formula; space group; system; method; remark; result
β-Ga2O3; -; defect pair of a nitrogen-on-oxygen substitution and a nitrogen-on-oxygen substitution, charge -1, spin 1/2, on the O site with 3 Ga at a mean 1.87 Å and the O site with 3 Ga at a mean 1.87 Å, about C2h symmetry; HSE06; this charge is never the stable one; "spin population summed over all Ga atoms -0.01 electrons; spin population summed over all N atoms 0.97 electrons; spin population summed over all O atoms 0.04 electrons"
wurtzite GaN; P6_3mc; defect pair of the gallium vacancy and a magnesium-on-gallium substitution, charge -1, spin 3/2, about C1 symmetry; HSE06; -; "spin population summed over all Ga atoms -0.04 electrons; spin population summed over all Mg atoms 0.00 electrons; spin population summed over all N atoms 3.03 electrons"
InGaZnO4; P2/m; Li on Zn's site next to interstitial H, Ga and Zn ordered in rows, charge +1, spin 1/2, about C1 symmetry; r2SCAN on HSE06 geometries; -; "spin population summed over all Ga atoms -0.02 electrons; spin population summed over all H atoms 0.00 electrons; spin population summed over all In atoms -0.01 electrons; spin population summed over all Li atoms -0.01 electrons; spin population summed over all O atoms 0.98 electrons; spin population summed over all Zn atoms 0.05 electrons"
monoclinic HfZrO4; Pc; gallium-on-hafnium substitution, polar orthorhombic phase, Hf and Zr in alternate (001) planes, charge 0, spin 1/2, about C1 symmetry; HSE06; a lower, rearranged state exists; "spin population summed over all Ga atoms -0.01 electrons; spin population summed over all Hf atoms -0.01 electrons; spin population summed over all O atoms 1.03 electrons; spin population summed over all Zr atoms -0.01 electrons"